Calculated properties

crystal, symmetry, case, theory, mean radial displacement of the defect's first coordination shell (positive outward) [Å], maximum host-atom displacement Δr_max [Å]
HfZrC2, R-3m, "neutral C-site vacancy (VC) (next to 6 Zr), 32-atom cell", GGA-PBEsol, 0.069, 0.070
Ta2TiC3, Immm, "neutral Ti antisite on the Ta site (TiTa), 30-atom cell", r²SCAN, -0.012, 0.021
Y2Sc3AlN6, P3m1, "neutral Y vacancy (site 2 of 2), 36-atom cell", LDA, 0.158, 0.160
beta-Sn3N4, P63/m, "neutral N-site vacancy (VN) (site 1 of 2), 28-atom cell", GGA-PBEsol, -0.130, 0.233
Hf2CN, R-3m, "neutral N-site vacancy (VN), 32-atom cell", GGA-PBEsol, 0.037, 0.041
Pt3S2Se4, C2/m, "neutral S antisite on the Pt site (SPt) (site 2 of 2), 27-atom cell", PBE+D3(BJ), 0.142, 0.232
SiGe, Pmc21, "neutral Si vacancy (next to 2 Ge and 2 Si), 24-atom cell", GGA-PBE, -0.501, 1.800
NaLiTa2O6, R3, "neutral Li antisite on the Na site (LiNa), 40-atom cell", GGA-PBE, -0.074, 0.125
SnPtS4, P2/m, "neutral S-site vacancy (VS) (next to 1 Pt and 2 Sn), 24-atom cell", PBE+D3(BJ), 0.054, 0.736
SnZnSe2, R3m, "neutral Sn vacancy, 28-atom cell", PBE+D3(BJ), 0.019, 0.210
antimonselite (Sb2Se3), -, "neutral Se-site vacancy (VSe) (2-fold site), 40-atom cell", r²SCAN+D3(BJ), -0.180, 0.185
Si4Ge3Sn, P3m1, "neutral Si vacancy (next to 1 Si and 3 Sn), 32-atom cell", GGA-PBEsol, -0.321, 0.424
Ga4Al2P5N, C2, "neutral Ga vacancy (next to 4 P), 36-atom cell", r²SCAN, -0.144, 0.320
PdNi7Ge4Si4, Pm, "neutral Pd antisite on the Ge site (PdGe) (next to 6 Ni and 2 Si), 32-atom cell", r²SCAN, 0.078, 0.224
Cu2CdGeTe4, C2, "neutral Ge antisite on the Te site (GeTe) (site 2 of 2), under +0.75% of biaxial strain in the (110) plane, 32-atom cell", GGA-PBE, -0.170, 0.300
MgZnO2, P3m1, "neutral O-site vacancy (VO) (site 5 of 6), 48-atom cell", GGA-PBEsol, -0.191, 0.304